DFT results

Calculations on HfMo3Se2Te6 [P3m1] (+2.4% uniaxial strain along [0001]) with DFT-HSE06 yield a density of states within about 0.4 eV of the Fermi level of 0.136 states/eV per atom.